Within r2SCAN+rVV10, (ethylcyclopentadienyl)(pyrrolyl)ruthenium adsorbed on a full inhibitor layer of aniline (bound by aniline → C6H6N* + ½ H2; 5.4 per nm²) on bare (111) face of copper (1.48 nm² periodic slab model) is found to have a closest approach of the molecule's H to any inhibitor C atom of 2.65 Å, a vertical position of the precursor's Ru atom relative to the topmost non-hydrogen atom of the unperturbed layer, positive above of 4.0 Å and a net QTAIM (Bader) charge of the adsorbed species of 0.00 e.